[hybrid DFT (HSE06)] wurtzite AlN, Zn–Ge complex (ZnAl–GeAl), charge -1, spin 1/2, about C1 symmetry, nucleus: Al with 4 N at 1.84 to 1.90 Å, 3.21 Å from the atom with the most spin (remark: this charge is never the stable one): ²⁷Al nuclear quadrupole coupling constant (NQCC) = -4.39 MHz, nuclear quadrupole coupling asymmetry η = 0.71, Voronoi atomic spin population ρ = 0.015 electrons, s contribution to the site's PAW-sphere spin magnetisation = 0.002 electrons, N_p↑ − N_p↓ in the atom's PAW sphere = 0.004 electrons, integrated d spin density inside the atomic PAW sphere = 0.002 electrons
[r²SCAN on HSE06 geometries] corundum (Al2O3), Y–C complex (YAl–CO), charge 0, spin 1, about C1 symmetry, nucleus: Al with 5 O at 1.86 to 1.99 Å and 1 C at 1.96 Å, 1.96 Å from the atom with the most spin: ²⁷Al nuclear quadrupole coupling constant (NQCC) = -8.76 MHz, Voronoi atomic spin population ρ = 0.041 electrons